DFT results

compound & space group & method & remark & net magnetic moment μ [μ_B/atom] \\
\hline
iron titanium nitride (FeTi₃N₂) & P6₃/mmc, No. 194 & DFT (PBEsol) & the magnetic order is undecided & 0.00 \\
niobium rhodium boride (Nb₂Rh₂B₃) & Cmc2₁, No. 36 & r2SCAN meta-GGA & - & 0.00 \\
CrTi2O6 & P42/mnm & HSE06 hybrid DFT & the magnetic order is undecided & 0.22 \\
tin molybdenum oxide (SnMoO₃) & R3m, No. 160 & r2SCAN+rVV10 & - & 0.29 \\
CuNiCoSnS₄ & P2₁/c, No. 14 & r2SCAN+rVV10 & - & 0.00 \\
NiPtS2 & Pm & r2SCAN+rVV10 & - & 0.00 \\
AgBi₂SbO₆ & R3̄m, No. 166 & r2SCAN+rVV10 & - & 0.00 \\
MgBeO2 & Pca21 & r2SCAN meta-GGA & - & 0.00 \\
Mn₂IrPd₅ intermetallic & P4/mmm, No. 123 & r2SCAN meta-GGA & - & 0.00 \\
NbVSiO₅ & C2/c, No. 15 & r2SCAN+U & - & 0.25 \\
sodium niobium nitride (NaNbN₂) & R3̄m, No. 166 & HSE06 hybrid DFT & - & 0.00 \\
platinum selenide (Pt₂Se) & Cmcm, No. 63 & r2SCAN+rVV10 & - & 0.00 \\
In₄As₂S₃ & P3m1, No. 156 & r2SCAN+rVV10 & - & 0.00 \\
GeTaO₄ & P2₁/m, No. 11 & r2SCAN meta-GGA & - & 0.00 \\
Nb₄Fe₄BeAl₁₅ intermetallic & P4̄m2, No. 115 & r2SCAN meta-GGA & - & 0.00 \\
RhSiSb & Cmce & r2SCAN+rVV10 & - & 0.00 \\
TiCo₂Be intermetallic & P4/mmm, No. 123 & r2SCAN meta-GGA & - & 0.00 \\
La3Th4Ga3 & P4bm & r2SCAN meta-GGA & the magnetic order is undecided & 0.02 \\
TiSn₂ intermetallic & I4/mcm, No. 140 & r2SCAN meta-GGA & - & 0.00 \\
Ni₂Au intermetallic & P3̄, No. 147 & r2SCAN meta-GGA & the magnetic order is undecided & 0.50 \\
zinc hafnium oxide (Zn₂HfO₄) & Cc, No. 9 & r2SCAN meta-GGA & - & 0.00 \\
manganese technetium oxide (MnTc₃O₈) & C2/m, No. 12 & r2SCAN meta-GGA & the magnetic order is undecided & 0.05 \\
FeCo₂Rh₂ intermetallic & P4/m, No. 83 & r2SCAN meta-GGA & - & 1.77 \\
FeB-type zirconium monogermanide & - & r2SCAN meta-GGA & - & 0.00 \\
Li₂HfTeO₆ & Pnn2, No. 34 & r2SCAN+rVV10 & - & 0.00 \\
perovskite KNiF3 & Pm-3m & r2SCAN+U & - & 0.00 \\
SrZr2O5 & Pna21 & r2SCAN meta-GGA & - & 0.00 \\
lithium niobium manganese hydride (Li₆Nb₄Mn₅H₃₀) & Imm2, No. 44 & r2SCAN meta-GGA & the magnetic order is undecided & 0.02 \\
GdFe3Be2 & P6/mmm & r2SCAN meta-GGA & - & 0.21 \\
Cr2S3 & Pbcn & r2SCAN+rVV10 & - & 1.20 \\
MgAl₄V₃O₄(BO₃)₄ & Pm, No. 6 & r2SCAN+U & - & 0.00 \\
iron zirconium oxide (FeZrO₄) & Pc, No. 7 & r2SCAN+U & - & 0.00 \\